DFT results

Fe8In (#139)
functional: r²SCAN+rVV10
magnetic moment per atom: 2.36 Bohr magnetons per atom

CaRuRhP2 (#119)
functional: DFT (r2SCAN)
electron-phonon resistivity at 300 K: 30.4 μΩ cm